When the point defect Ru_Ti in PZT 50/50 [R3m, no. 160] (in the growth that favours it most) is calculated with r²SCAN with HSE06 band edges, the defect formation energy of the +4 charge state for E_F at the valence band edge is -2.54 eV, the defect formation energy of the +3 charge state for E_F at the valence band edge is -2.22 eV, the defect formation energy of the +2 charge state for E_F at the valence band edge is -1.80 eV, the defect formation energy of the +1 charge state for E_F at the valence band edge is -1.36 eV, the defect formation energy of the 0 charge state for E_F at the valence band edge is 0.49 eV and the defect formation energy of the -1 charge state for E_F at the valence band edge is 2.78 eV.